| Formula | System | Functional | Remark | Log10 of the net rate per site in s⁻¹, ignoring competing reactions (150 °C) | Log10 of the net rate per site in s⁻¹, ignoring competing reactions (250 °C) | Log10 of the net rate per site in s⁻¹, ignoring competing reactions (350 °C) | Log10 of the net rate per site in s⁻¹, ignoring competing reactions (450 °C) |
|---|---|---|---|---|---|---|---|
| aminated monoclinic HfO2(001) surface with 3.8 NH2 and 3.8 OH groups per nm² (all in bridging sites) | reaction Hf(NMe2)4 → HfC8H24N4(H)* (in which the surface's O-H bond parts, with what it took from the surface in brackets; Hf(NMe2)4 = tetrakis(dimethylamido)hafnium), surface cell area 1.06 nm², p = 10 Pa | transition-state theory on HSE06-D3(BJ)//r2SCAN+rVV10 | r2SCAN+rVV10 missed its lab check on sticking probabilities; crowded by its periodic images; the product can fall back, so it assumes a further step that takes 1 s; the slab has a lower form; with estimated vibrations | 4.1 | 0.2 | -3.0 | -5.2 |